Calculated properties

Rh(EtCp)(chd) adsorbed on Rh(211) precovered with 7.3 CO per nm², 1.78 nm² cell, chd: 1,3-cyclohexadiene / rev-vdW-DF2 / net Bader charge of the adsorbate: 0.70 e / adsorption-induced work function change: -1.34 eV / maximum harmonic vibrational wavenumber of the adsorbate: 3126 cm-1
adsorbed MoCl5 on Mo(321) with preadsorbed NH at 10.8 per nm², lateral cell area: 1.11 nm² / rev-vdW-DF2 (remark: the layer rearranges into a higher form than its reference, and a lower one may exist) / net Bader charge of the adsorbate: -1.74 e / adsorption-induced work function change: 2.12 eV / maximum harmonic vibrational wavenumber of the adsorbate: 316 cm-1